First-principles data

Si, Zn$_\text{i}$, neutral charge state / DFT-PBEsol (remark: from a small supercell, whose images affect the defect strongly) / d(Zn–Si) for the 4 closest Si atoms: 2.45 Å / Zn–Si stretching force constant for the 4 nearest Si neighbors: 4.0 eV/Å² / interatomic distance r between Zn and its 5th–10th closest Si atoms: 2.75 Å / k$_{stretch}$(Zn–Si) for the 5th–10th nearest Si: 1.5 eV/Å²
zinc-blende Ge$_{0.5}$Si$_{0.5}$, Zn$_\text{Ge}$, modeled as ordered, charge state q = -2 / DFT-PBEsol / d(Zn–Si) for the 4 closest Si atoms: 2.32 Å / Zn–Si stretching force constant for the 4 nearest Si neighbors: 6.6 eV/Å²